Q: What does r2SCAN give for hexagonal HfBeB (space group P-6m2)?
A: The plasma frequency is 6.01 eV, the rms Fermi velocity is 7.15 ×10⁵ m/s, the resistivity times mean free path is 9.78 ×10⁻¹⁶ Ω m², the lowest plasma frequency is 5.77 eV, the highest plasma frequency is 6.13 eV and the resistivity times mean free path along best axis is 9.53 ×10⁻¹⁶ Ω m².

Q: What does r2SCAN give for orthorhombic SrAg<sub>2</sub>BSe<sub>4</sub> (space group I222)?
A: The mean Bader basin volume (Ag) is 20.7 Å³, the mean Bader basin volume (Sr) is 19.3 Å³, the mean Bader basin volume (B) is 6.6 Å³ and the mean Bader basin volume (Se) is 28.0 Å³.

Task: estimate the r2SCAN result for orthorhombic MgNiAl<sub>4</sub> (space group Pmma).
Answer: resistivity times mean free path along worst axis 22.3 ×10⁻¹⁶ Ω m²

Q: What does r2SCAN+rVV10 give for C6H6KNaO7 (space group P-1)?
A: The field gradient Vzz (K) is -1.48 ×10²¹ V/m², the field gradient's asymmetry (K) is 0.70, the quadrupole coupling size (K) is 2.15 MHz, the highest NQR line (K) is 1.16 MHz, the field gradient Vzz (Na) is -0.70 ×10²¹ V/m² and the field gradient's asymmetry (Na) is 0.68.

Task: estimate the r2SCAN+rVV10 shifted to the HSE06 gap result for monoclinic C<sub>4</sub>H<sub>14</sub>Br<sub>2</sub>N<sub>2</sub> (space group P2<sub>1</sub>/c).
Answer: refractive index at 589 nm (at 15° from a) 1.66, refractive index at 589 nm (along b) 1.67 and refractive index at 589 nm (at 12° from c) 1.69

Q: What does r2SCAN give for orthorhombic V<sub>3</sub>Ru<sub>3</sub>Rh<sub>2</sub> (space group Pmmm)?
A: The permittivity at 633 nm (ε1) is 0.47 and the permittivity at 633 nm (ε2) is 47.

Q: What does r2SCAN give for cubic Ra<sub>2</sub>LuPaO<sub>6</sub> (space group Fm-3m)?
A: The formation energy is -3.59 eV/atom.

Task: estimate the r2SCAN+U result for monoclinic Tl<sub>2</sub>U<sub>3</sub>MoO<sub>12</sub> (space group C2/m).
Answer: mean Bader basin volume (Tl) 36.3 Å³, mean Bader basin volume (U) 14.4 Å³, mean Bader basin volume (Mo) 10.5 Å³ and mean Bader basin volume (O) 16.1 Å³

Task: estimate the HSE06 result for Rb2KAgO (space group P4/mmm).
Answer: calculated band gap 1.08 eV

Q: What does r2SCAN+rVV10 give for monoclinic C<sub>14</sub>H<sub>9</sub>BrN<sub>2</sub>O<sub>2</sub> (space group P2<sub>1</sub>)?
A: The volume is 10.5 Å³/atom.

Q: What does r2SCAN give for monoclinic KCoMnS<sub>3</sub> (space group P2<sub>1</sub>/m)?
A: The mean Bader charge (K) is 0.83 e, the mean Bader charge (Co) is 0.82 e, the mean Bader charge (Mn) is 1.31 e and the mean Bader charge (S) is -0.99 e.

Q: What does r2SCAN give for hexagonal RaCrS<sub>3</sub> (space group P6<sub>3</sub>/mmc)?
A: The states at Fermi level with spin-orbit coupling is 0.96 per eV per atom.